We ran r2SCAN+rVV10 on CsLuS2 (space group R-3m, no. 166) and found that its Cs root mean square displacement (1D RMSD) at 298 K is 0.120 Å, its Lu root mean square displacement (1D RMSD) at 298 K is 0.084 Å and its S root mean square displacement (1D RMSD) at 298 K is 0.089 Å.